Crystal  Space group  Theory  Result
Ta2SiTe4  P21/c  r2SCAN+rVV10  calculated band gap Eg 0.1 eV
CaHfN15OY14  P4/mmm  r2SCAN+D4  mean atomic volume 14 Å³/atom